According to r2SCAN with hybrid band edges, 4H-SiC with an amorphous Lu0.8Si0.2O1.6 overlayer (remark: a learned potential made the glass; this method failed a lab check: barrier for electrons) has an electron barrier of 0.593 eV.

According to r2SCAN+rVV10 with HSE06 band edges, Bi2TeO6(010) covered by TiAl3(001) (remark: this method failed a lab check: a barrier's change between two metals on one substrate) has an electron barrier of 0.86 eV and a hole barrier of 2.10 eV.

According to r2SCAN with HSE06 band edges, V/H-terminated diamond(110) (remark: this method failed its lab check) has an electron barrier of 4.85 eV and a hole barrier of 0.45 eV.

According to r2SCAN meta-GGA, Ge segregated on the Si site at the C49-TiSi2(021)/Si(110) contact interface (1.19×10¹⁴ atoms/cm²) (remark: an idealized interface; this method failed its lab check) has an electron barrier of 0.40 eV and a hole barrier of 0.38 eV.